{"formula": "caesium hexafluorohafnate (Cs₂HfF₆)", "sg": "Fm-3m, #225", "xc": "DFT (r2SCAN)", "formation enthalpy [eV per atom]": -3.74}
{"formula": "ZrNbSe4", "sg": "P2/m", "xc": "optPBE-vdW", "remark": "doubtful: it includes the strain energy of another functional's geometry", "formation enthalpy [eV per atom]": -1.08}
{"formula": "Ti₃CrTe₆", "sg": "R-3, #148", "xc": "PET-OMat-S (machine-learned potential)", "formation enthalpy [eV per atom]": -0.60}
{"formula": "WMn₂Zn", "sg": "P4/mmm, #123", "xc": "PET-OMat-S (machine-learned potential)", "formation enthalpy [eV per atom]": 0.04}